Calculated properties

Within r²SCAN, rhombohedral In5AlP6 in R3 is found to have a formation enthalpy of -0.42 eV atom⁻¹.

monoclinic InGa2TeSe2 in Cm was studied in rVV10, where its formation enthalpy equals -0.43 eV atom⁻¹.

Within HSE, tetragonal U2O2Te in I4/mmm (remark: doubtful: it includes the strain energy of another functional's geometry) is found to have a formation enthalpy of -2.75 eV atom⁻¹.

orthorhombic Mg2Rh in Cmcm was studied in PET-OMAD-S (machine-learned potential), where its formation enthalpy equals -0.34 eV atom⁻¹.

Within GGA-PBEsol, orthorhombic BaCuAuP4 in Fdd2 is found to have a formation enthalpy of -0.39 eV atom⁻¹.

Within MACE-MPA-0 (machine-learned potential), Pb4S3Se in P21/m is found to have a formation enthalpy of -0.55 eV atom⁻¹.

Within MACE-MPA-0 (machine-learned potential), hexagonal Sc2MnNi3 in P63/mmc is found to have a formation enthalpy of -0.43 eV atom⁻¹.

Pt3Ag2 in R-3m was studied in TM (remark: doubtful: it includes the strain energy of another functional's geometry), where its formation enthalpy equals -0.02 eV atom⁻¹.

Within r²SCAN, RuRh2NiAl4 in P4mm is found to have a formation enthalpy of -0.96 eV atom⁻¹.

tetragonal Sc2HfIn3 in P4/mmm was studied in GGA-PBEsol, where its formation enthalpy equals -0.40 eV atom⁻¹.

rhombohedral AgInSn in R3m was studied in BEEF-vdW (remark: doubtful: it includes the strain energy of another functional's geometry), where its formation enthalpy equals 0.10 eV atom⁻¹.

monoclinic ordered Ag2Cd0.5Hg0.5SiSeTe3 in Cm was studied in LDA (remark: doubtful: it includes the strain energy of another functional's geometry), where its formation enthalpy equals -0.03 eV atom⁻¹.

Within GGA-PBEsol, Nb4Pd4Si3Ge in Pm is found to have a formation enthalpy of -0.71 eV atom⁻¹.

trigonal In6TeS2Se3 in P3m1 was studied in r2SCAN+D3(BJ), where its formation enthalpy equals -0.64 eV atom⁻¹.

Mo4Co3 in P6/mmm was studied in RPA@r2SCAN, where its formation enthalpy equals 0.05 eV atom⁻¹.

Within vdW-DF-cx, monoclinic In3BiTe in P21/m (remark: doubtful: it includes the strain energy of another functional's geometry) is found to have a formation enthalpy of -0.06 eV atom⁻¹.

Within SevenNet-0 (machine-learned potential), CaMg3Cu3 in P63/m is found to have a formation enthalpy of -0.06 eV atom⁻¹.

CsYSnCl6 in P312 was studied in SevenNet-0 (machine-learned potential), where its formation enthalpy equals -1.92 eV atom⁻¹.

Within HSE, cubic Hf3Zn3N in Fd-3m is found to have a formation enthalpy of -0.73 eV atom⁻¹.

Within r²SCAN, orthorhombic Sc5PBiAs3 in Imm2 is found to have a formation enthalpy of -1.43 eV atom⁻¹.

Sr2Pb4Te3Se3 in C2/m was studied in mBEEF (remark: doubtful: it includes the strain energy of another functional's geometry), where its formation enthalpy equals -1.00 eV atom⁻¹.

Within GGA-PBEsol, Ti3VC2N2 in C2/m is found to have a formation enthalpy of -1.29 eV atom⁻¹.

hexagonal K2HfH6 in P-62m was studied in GGA-PBEsol, where its formation enthalpy equals -0.39 eV atom⁻¹.

Within vdW-DF2, monoclinic Cs2TaBr2I4 in C2/m (remark: doubtful: it includes the strain energy of another functional's geometry) is found to have a formation enthalpy of -1.36 eV atom⁻¹.